DFT (r2SCAN) run on HgTe [F-43m] finished: a = 6.578 angstrom [observed: a = 6.43 Å (300 K)]